First-principles data

Formula  Case  Functional  Quadrupole coupling eQVzz/h of ¹¹B [MHz]  Net spin on the atom (in its Voronoi cell) [electrons]
h-BN  C$_{\mathrm{N}}$ center, at the measured lattice, charge 0, spin 1/2, about D3h symmetry, nucleus: B with 3 N at 1.45 Å, 3.32 Å from the atom with the most spin, mean of 2 alike  r²SCAN on HSE06 geometries  3.75  0.004